First-principles data

hydrogen-passivated Si(100)-2×1 surface with one hydrogen atom on each dimer atom, etch step (*Si)2(*SiH)Si• + NF3(g) → (*Si)2(*SiH)SiF + NF2(g) (the dangling bond taking F from NF3), simulation box with 1.18 nm² in-plane area
functional: HSE06-D3(BJ)//r2SCAN+rVV10
remark: not checked against measurements
adsorption energy before reaction (negative if bound): -0.11 eV
reaction energy (from the separated reactants to the separated products): -3.20 eV
reaction energy (from the separated reactants to the adsorbed products, before desorption): -3.31 eV
desorption energy of the gaseous product: 0.11 eV

the aqueous cleavage of the Hf-O bond of Hf(OH)3-OSi(OH)3 (a cluster model of a silicate of Hf) by HF, 3 further explicit waters, etchant at 1 mol/L, a path on which the metal first binds the new group
functional: r2SCAN-D4/SMD//B3LYP-D4
remark: this method missed its lab check; includes the metal's uptake of water; the metal may hold too few waters; forms with a further bridge, which can be much lower, were left out
Gibbs energy of the first transition state relative to the separated reactants (Hf-F forms, 25 °C): -23.9 kJ/mol
Gibbs energy of the third transition state relative to the separated reactants (Hf-O breaks, 25 °C): -33.0 kJ/mol

hydroxylated wurtzite ZnO(10-10) with 3.0 singly coordinated (terminal) OH, 3.0 bridging OH and 3.0 H2O per nm², reaction O-H* + SiH2(NEt2)2 → O-SiH2(NEt2)* + HNEt2 (first ligand exchange), slab model with a 1.34 nm² lateral cell
functional: HSE06-D3(BJ)//r2SCAN+rVV10
remark: r2SCAN+rVV10 missed its lab check on barriers; a higher saddle may lie on the way; a lower path may exist; crowded by its periodic images; the by-product is still bonded
reverse barrier (from the adsorbed products): 0.13 eV

[Sb(C4H4O6)(OH)4]− in water, octahedral, singlet, ligand bound by 1 alcohol O and 1 carboxyl O, protonated at alcohol O and carboxyl O; ligand, in any protonation state: L-tartrate
functional: ωB97M-V/SMD//B3LYP-D4 with 12 explicit outer waters
total intrinsic atomic orbital charge on the outer waters: -0.12 e

formation of C2H5* and I* from CH3CH2I* on the Mo(110) slab with EtCp preadsorbed at a surface density of 2.3 nm⁻², slab area 1.75 × 10⁻¹⁴ cm² per cell
functional: RPBE//rev-vdW-DF2
remark: the barrier may be too high, as the path starts above the reactants' lowest state; the barrier may be too low, as DFT didn't follow the whole path; the reactant is unbound in this method, so this means little
activation barrier from the adsorbed reactant: 0.56 eV

zinc-blende GaAs [F-43m], O on As's site next to interstitial H, charge 0, C3v symmetry, local vibrational mode: the highest of 4, mainly a stretch of Ga-H
functional: DFT (r2SCAN)
remark: the cell may be too small
anharmonic fundamental wavenumber (along this mode alone): 2026 cm-1
anharmonic first-overtone wavenumber: 3985 cm-1
anharmonic fundamental wavenumber (with D in place of H): 1455 cm-1
anharmonic H/D wavenumber ratio: 1.393
anharmonic change of the wavenumber (from the harmonic one): -3.0 %

SnSSe (S-Sn-Se from the bottom) on ZrSe2 bilayer with both layers on AbC sites, stacking written from the bottom layer up, anion sites capitalized, lattice mismatch fully accommodated by strain
functional: HSE06 on r2SCAN+rVV10 geometries
remark: not checked against measurements
calculated band gap: 0.89 eV

gaseous Y(OH)(OEt)2, name: diethoxo(hydroxo)yttrium
functional: ωB97X-D3(BJ)
Hirshfeld charge on the Y atom: 0.97 e
Hirshfeld charge on the hydroxo ligand: -0.33 e
Hirshfeld charge on each ethoxo ligand: -0.32 e

SiCl3F on Si/Ti-terminated Ti5Si3(0001)
functional: r2SCAN+rVV10//rev-vdW-DF2
remark: the same calculation in rev-vdW-DF2 missed its lab check; run without spin, with rev-vdW-DF2's change with spin added; the program warned about an electronic state
adsorption energy (negative if bound): -2.39 eV
formation energy (against HF(g), SiH4(g), HCl(g) and H2(g)): -6.26 eV

rutile TiO2, O vacancy, charge 0, spin 1, about C1 symmetry, nucleus: O with 3 Ti at 1.75 to 2.03 Å, 7.2 Å from the atom with the most spin
functional: r2SCAN on HSE06 geometries
remark: in a test radical the isotropic part was over 25% off the all-electron value
isotropic ¹⁷O hyperfine coupling a: 1.87 MHz
axial ¹⁷O hyperfine coupling b (A∥ = a + 2b): -0.85 MHz

NbP [I41md], NbAs-type structure, in tension along [001], other stresses relaxed
functional: RPBE
true tensile stress (at 30% tensile strain): 32.6 GPa
true tensile stress (at 32.5% tensile strain): 33.0 GPa
true tensile stress (at 35% tensile strain): 32.9 GPa
true tensile stress (at 37.5% tensile strain): 32.2 GPa

bare Ta(110) facet, reaction Ni(CO)4 → Ni(CO)3* + CO* (dissociative adsorption), slab model with a 1.23 nm² lateral cell
functional: transition-state theory on RPBE//r2SCAN+rVV10
remark: r2SCAN+rVV10 missed its lab check on barriers
log10 of the rate constant of crossing the barrier in s⁻¹ (from the adsorbed state, 100 °C): 9.2
log10 of the rate constant of crossing the barrier in s⁻¹ (from the adsorbed state, 200 °C): 10.0
log10 of the rate constant of crossing the barrier in s⁻¹ (from the adsorbed state, 300 °C): 10.6
log10 of the rate constant of crossing the barrier in s⁻¹ (from the adsorbed state, 400 °C): 10.9

hydroxylated m-HfO2(-111) with terminal and bridging OH coverages of 2.3 and 2.3 nm⁻², N atom (in C6H18N3Sn; bonded to 2 C and Sn, and to Hf of the surface; one of 2 alike) of the adsorbed product of the step O-H* + Sn(NMe2)4 → O-Sn(NMe2)3* + HNMe2, coverage 0.76 × 10¹⁴ cm⁻²
functional: HSE06 ΔSCF on r2SCAN+rVV10 geometries
remark: its lab check passed, but had no case like this; the product may have lower forms
core-level N 1s binding energy (from the vacuum level of the adsorbate-free surface, calibrated to one measured line): 403.56 eV

hydrogenated amorphous silicon carbide (SiC:H) with 42% H (modelled as Si40C44H60), reaction Si-CH3 + HBr → Si-Br + CH4 of one molecule with one Si-CH3 bond, at one 1.88 Å bond picked for a low transition state, with the attacked Si bonded to 4 C, and the leaving C to 3 H and 1 Si at angles of 106°, 108° and 120° to the bond, before the molecule comes
functional: r2SCAN+rVV10
remark: the glass is a bond-switching model
Bader charge of the attacked Si: 2.78 e
Bader charge of the leaving C: -0.73 e

cubic Ni3Si [Pm-3m, no. 221], Cl interstitial defect, in equilibrium with HCl and H2 at 1 bar each, compound phases excluded
functional: DFT (r2SCAN)
remark: not checked against measurements; the small cell strains the interstitial, raising its energy
log10 of the solubility in Cl atoms per host atom (100 °C): -106.6
log10 of the solubility in Cl atoms per host atom (400 °C): -61.0
log10 of the solubility in Cl atoms per host atom (800 °C): -39.7

Ni2Al3 [P-3m1], free-standing 1.2 nm thick (11-20) film, 6 atomic layers, 300 K, current along [0001]
functional: DFT (r2SCAN)
remark: not checked against measurements
ballistic conductance per width (Fermi level shifted by -0.2 eV): 10.2 G₀/nm
ballistic conductance per width (Fermi level shifted by -0.1 eV): 9.45 G₀/nm
ballistic conductance per width (Fermi level shifted by +0.1 eV): 7.94 G₀/nm
ballistic conductance per width (Fermi level shifted by +0.2 eV): 8.10 G₀/nm

(CH3)2NNH2 adsorbate on Ru(0001) with a preadsorbed chd density of 1.9 nm⁻², 1.59 nm² cell, chd: 1,3-cyclohexadiene
functional: optB88-vdW//rev-vdW-DF2
remark: the same calculation in rev-vdW-DF2 missed its lab check on clean surfaces; the clean surface's cell may differ in width
change in adsorption energy from the clean surface (positive if weaker): 0.42 eV

interstitial Ga near the interface in model 2 of a-SiO2 on a-InGaZnO4, located 0.9 Å inside the amorphous InGaZnO4 layer from interface 2, coordinated by 5 O at charge +3 and by 3 O + 1 Si at charge +1
functional: DFT (r2SCAN)
remark: one site in one model; one charge is only metastable; not converged with the cell's size; an unsure charge correction; its depth differs with its charge; the same calculation in HSE06 missed its lab check
transition level above valence band of amorphous InGaZnO4 (+3/+2): 3.93 eV

ZnS in the flat-layer P6_3/mmc-type hexagonal structure (planarity imposed), 8.33% of cation sites occupied by Mg, no applied stress, one SQS realization with cell contents Zn44Mg4S48
functional: DFT (r2SCAN)
remark: not checked against measurements
energy relative to the wurtzite phase: 323.2 meV per formula unit

bare Co(0001), F atom (bonded to W, and to 2 Co of the surface) of intact adsorbed WF6, coverage 1.19 per nm²
functional: PBEsol ΔSCF on r2SCAN+rVV10 geometries
remark: its lab check passed, but had no case like this; partly dissociated, with a bond stretched by over 18%
core-level F 1s binding energy (from the Fermi level, calibrated to one measured line): 683.76 eV

tetragonal Ti2N [P42/mnm, no. 136], Fe replacing Ti
functional: DFT (r2SCAN)
remark: not checked against measurements
solution energy (against bulk Fe and bulk Ti): 2.38 eV

monoclinic InGaZnO4 [P2/m, no. 10], pair made of W replacing In and a F interstitial defect, Ga and Zn ordered in rows, charge +1, spin 1/2, on the In site with 6 O at a mean 2.19 Å, about Cs symmetry, nucleus: In with 6 O at 2.12 to 2.32 Å, 3.32 Å from the atom with the most spin, mean of 2 alike
functional: DD-PBE0 on HSE06 geometries
remark: sensitive to the k-mesh; the sign means little, as η is near 1
quadrupole coupling eQVzz/h of ¹¹⁵In: 186 MHz

4H-polytype SiC(0001) carrying one H on every surface Si atom, reaction Si-H* + ZnEt2 → Si-ZnEt* + C2H6 (ligand exchange on a hydrogen-ended surface), simulation box cross-sectional area: 0.98 nm2
functional: HSE06-D3(BJ)//r2SCAN+rVV10
remark: not checked against measurements; on the hexagonally stacked one of this polytype's two terraces
adsorption energy before reaction (negative if bound): -0.55 eV
reaction energy (from the separated reactants to the separated products): -1.01 eV
reaction energy (from the separated reactants to the adsorbed products, before desorption): -1.26 eV
desorption energy of the gaseous product: 0.25 eV

hydroxylated alpha-phase Al2O3 (0001) with 15.3 × 10¹⁴ bridging OH groups per cm², Cl atom (in Cl2Zr; bonded to Zr; one of 2 alike) of the adsorbed product of the step O-H* + O-ZrCl3* → (O)2ZrCl2* + HCl (earlier: ZrCl4 binds at O-H and loses Cl as HCl), coverage 0.73 × 10¹⁴ cm⁻²
functional: r2SCAN ΔSCF on r2SCAN+rVV10 geometries
remark: its lab check passed, but had no case like this; the product may have lower forms
core-level Cl 2p3/2 binding energy (from the vacuum level of the adsorbate-free surface, calibrated to one measured line): 202.58 eV